Simulation summary

The point defect O_i in Ba4La2Cu5TiO14 [P4/mmm] was studied in r2SCAN, where its binding energy of a single interstitial O atom equals 1.06 eV, its volume change on inserting one O atom equals -2.9 Å3, its net spin moment change of the simulation cell after inserting one oxygen atom equals 0.00 μ_B and its magnitude of the volume change on inserting one O atom equals 2.9 Å3.